{"compound": "TiNbInC", "space_group": "P-3m1", "method": "MACE-MPA-0 (machine-learned potential)", "lowest Γ-point phonon frequency excluding acoustic modes (imaginary reported as negative) [1/cm]": 65.76}
{"compound": "MoFeIrPb", "space_group": "R3m, rhombohedral", "system": "at the lattice parameters of MoFeIrGe", "method": "r²SCAN-L", "density of states within about 0.4 eV of the Fermi energy [states/eV per atom]": 0.827, "maximum local spin moment [Bohr magnetons]": 2.441}
{"compound": "MnFe2PtPd2", "space_group": "P4mm, tetragonal", "method": "r²SCAN", "formation energy [eV/atom]": -0.3}
{"compound": "AgZnPO4", "space_group": "I-4, tetragonal", "method": "HSE", "density [g/cc]": 4.540, "average nearest-neighbour interatomic distance [Å]": 1.720, "a-axis lattice constant [Å]": 4.894, "mean distance between the phosphorus site and the 4 closest atoms [Å]": 1.536}
{"compound": "MnGaGe", "space_group": "P4/nmm, tetragonal", "system": "ε_biax = +3.6% in the (001) plane, all other strains zero", "method": "GGA-PBEsol", "longest Ge bond length in the first coordination shell [Å]": 2.843}
{"compound": "Sc4SnSbTe2", "space_group": "P2/m, monoclinic", "method": "MACE-MPA-0 (machine-learned potential)", "lowest Γ-point phonon frequency excluding acoustic modes (imaginary reported as negative) [1/cm]": 59.02}
{"compound": "Ta5Pd2", "space_group": "I4/mmm, tetragonal", "method": "r²SCAN", "a-axis lattice constant [Å]": 3.286, "lattice parameter c [Å]": 22.21, "density [g/cc]": 15.47, "average nearest-neighbour interatomic distance [Å]": 2.773}
{"compound": "TiWMoCo", "space_group": "Imm2, orthorhombic", "system": "+1% strain applied along the [010] axis", "method": "HSE", "magnetization M [μB/atom]": 0.4}